Simulation summary

compound, symmetry, case, expt., theory, remark, result
SrAu2Cu, R-3m, -, -, BEEF-vdW, -, density of states within about 0.4 eV of the Fermi level 0.285 states/eV per atom
Ge7Si2C3, Cm, "neutral Si vacancy (site 2 of 2), 36-atom cell, from the pure elements", -, PET-OMAD-S (machine-learned potential), -, defect formation energy 1.2 eV
FeCoPt (100), I4mm, 5.3 Å thick layer, -, r²SCAN, -, work function 4.7 eV
Hf5Ta2C7, P-1, "neutral carbon vacancy defect (VC) (next to 3 Hf and 3 Ta), cell size N_atoms = 28", -, PBEsol, doubtful: it relaxed to a cell whose proportions differ from the given one's by over 8%, density of states within about 0.4 eV of the Fermi level 0.221 states/eV per atom
AgCu2, Cm, "neutral Cu-on-Ag antisite (site 1 of 3), 36-atom cell", -, r²SCAN, -, mean outward shift of the defect site's first shell of neighbours -0.056 Å; largest shift of a host atom 0.168 Å
Cu8As (100), I4/mmm, 7.7 Å thick layer, -, r²SCAN, -, work function 4.4 eV
BaEu2NiO5, Immm, "lanthanum substitutional on barium (LaBa), 1 out of 4", -, PBEsol, doubtful, net spin moment of the cell 56.13 μB
cubic Y2O3, -, "tantalum substitutional on yttrium (TaY) (site 1 of 2), 1 out of 16", undoped Y2O3 (Ia-3): band gap 5.6 eV (approximate), HSE06, "doubtful: the moment doesn't fit the electron count, so bands are partly filled on this k-mesh", calculated widest gap near the Fermi level 4.482 eV; calculated gap between filled and empty levels 0.000 eV; net spin moment of the cell 1.75 μB; largest spin moment on one atom 1.024 μB
Sc2Ga3Al3N8, Pm, "neutral nitrogen vacancy defect (VN) (next to 1 Al and 3 Sc), cell size N_atoms = 32", -, HSE06, doubtful, calculated widest gap near the Fermi level 1.006 eV
Pb4SnS2Se3 (010), Cm, 4.2 Å thick layer, -, TM, -, electron affinity 3.1 eV
zircon-type ZrSiO4, -, -, formation enthalpy -2033.4 kJ/mol (zircon), LDA, -, energy of formation -3.6 eV per atom
Na3GaI4, I4/mmm, "neutral sodium vacancy defect (VNa) (site 1 of 2), 32 atoms per supercell, pure elements as reference", -, BEEF-vdW, doubtful: it includes the strain energy of another functional's geometry, defect formation energy 2.6 eV
HfTiV2Ge2, I4mm, "niobium substitutional on vanadium (Nb_V), 1 out of 10", -, r²SCAN+SOC, doubtful: it includes the strain energy of another functional's geometry, substitution energy 0.1 eV
CsMg3CdAs3, Pmm2, "neutral cadmium vacancy defect (VCd), 32 atoms per supercell, pure elements as reference", -, MS-B86bl, doubtful: it includes the strain energy of another functional's geometry, defect formation energy 2.1 eV
gamma-MoC, P-6m2, "cobalt substitutional on molybdenum (CoMo), 1 out of 18", -, PBEsol, -, density of states within about 0.4 eV of the Fermi level 0.284 states/eV per atom
Nb2NiS4, P-1, -, -, r²SCAN, -, calculated band gap 0.0 eV
CaAlSi (100), I41md, 6.3 Å thick layer, -, BEEF-vdW, -, work function 4.0 eV
NiAu4Cu5 (101), P4/mmm, 11.0 Å thick layer, -, r²SCAN, -, work function 4.8 eV
MgCdZnO3, P-4m2, -, -, r²SCAN+rVV10, -, calculated widest gap near the Fermi level 1.125 eV; calculated gap between filled and empty levels 1.125 eV
Na2SrSnI6, R3, "neutral Sr vacancy, 40-atom cell, from the pure elements", -, revTPSS, doubtful: it includes the strain energy of another functional's geometry, defect formation energy 6.0 eV
Hf2Pt9Bi, P4/mmm, "neutral antisite hafnium on the platinum sublattice (HfPt) (site 3 of 4), cell size N_atoms = 24", -, OFR2, -, density of states within about 0.4 eV of the Fermi level 0.490 states/eV per atom
K2H2VOF5, C2/c, "Ti substituting for V, 1 in 4", -, HSE06, -, calculated widest gap near the Fermi level 2.434 eV; calculated gap between filled and empty levels 1.105 eV; net spin moment of the cell 7 μB; largest spin moment on one atom 1.872 μB
Rb2CdF2Cl2, I4/mmm, -, -, r²SCAN+D3(BJ)-ATM, -, energy of formation -2.4 eV per atom
CsCl2 (010), C2/m, 4.7 Å thick layer, -, HLE16, -, electron affinity 5.2 eV
MoNi2Al, P4/mmm, "(110) surface, 5.7 Å film", -, WC, doubtful: it includes the strain energy of another functional's geometry, surface energy 2.4 J/m²
IrGe2, Fm-3m, "(110) surface, 4.2 Å film", -, PBEsol, doubtful, work function 4.7 eV
Nb5Si3, Fmmm, "Zn substituting for Nb (site 3 of 3), 1 in 20", -, MS-PBEl, doubtful: it includes the strain energy of another functional's geometry, substitution energy 2.1 eV
Fe4Al3, -, "(001) film, ~10 Å thick ({100} of the parent cubic lattice), outermost Al replaced by In", -, WC, -, net moment 1.2 μB per atom
CsBr3 (010), Pnma, 16.4 Å thick layer, -, r²SCAN, -, ionization potential 6.3 eV
tetragonal HfO2 (100), -, 8.9 Å thick layer, -, r²SCAN, doubtful: the cell's symmetry or starting geometry may have kept it from a lower structure, mean distance to the nearest neighbour 2.043 Å; distance between the film's outermost nuclei 7.258 Å; shortest distance between two atoms 1.993 Å
AgVF6, C2/m, "(100) surface, 11.8 Å film", -, r²SCAN, -, electron affinity 6.6 eV
MgCd2SSe2, Immm, -, -, PBEsol, -, bulk modulus 74 GPa